Computed values

tetragonal V₂Mn (I4/mmm), -1.5% biaxial strain in the (110) plane, other dimensions held
functional: r2SCAN+rVV10
density of states within about 0.2 eV of the Fermi level: 0.449 states/eV per atom
mean Fermi velocity: 5.394 10⁵ m/s
energy relative to the unstrained cell: 9.560 meV/atom
mean in-plane stress, positive in tension: -8.725 GPa

AuRhS2 (R-3m)
functional: HISS
elastic Debye temperature: 287.4 K